Task: estimate the DFT-HSE06 result for tetragonal BaPt<sub>2</sub>As (space group I-42d).
Answer: cell volume per atom 27.7 Å³ per atom